compound, symmetry, case, method, remark, result
AgAl3P2Te2, "P-4m2, no. 115", -, r2SCAN+rVV10, -, shear modulus 26 GPa; Young's modulus 69 GPa
Pb4MgSe5, "C2/m, no. 12", -, r2SCAN+rVV10, -, energy of formation -0.80 eV per atom
CaZn3Al2, "P6_3/mmc, no. 194", -, DFT-r2SCAN, -, net moment 0.00 μB per atom
KNaPt4Al8, P3m1, -, DFT-r2SCAN, -, energy of formation -0.79 eV per atom
SrCaNi, "Pnma, no. 62", -, DFT-r2SCAN, -, net moment 0.00 μB per atom
PaSnGe, Cmcm, -, DFT-r2SCAN, -, density 9.82 g/cm³; energy above competing phases 18 meV/atom; cohesive energy 4.89 eV/atom; states at Fermi level 0.71 per eV per atom
SrCa3Ni13, "R3m, no. 160", -, DFT-r2SCAN, -, energy of formation -0.03 eV per atom
eta-Ti4Ni2N, -, -, DFT-r2SCAN, -, volume 12.7 Å³ per atom
TaVC2, "R-3m, no. 166", -, DFT-r2SCAN, -, energy of formation -0.58 eV per atom
(001)-oriented Bi5Ru2O12 surface, "C2/m, no. 12", -, DFT-r2SCAN, may be polar, surface energy 0.42 J/m²
(10-12)-oriented Hf2N2Te surface, "P-3m1, no. 164", -, r2SCAN+rVV10, -, work function 4.67 eV
Ni2IrGa3, Cmmm, interstitial He, DFT-r2SCAN, in a cell of 18 atoms, binding energy of one added He atom -0.88 eV; volume that one added He atom takes up 2.1 Å³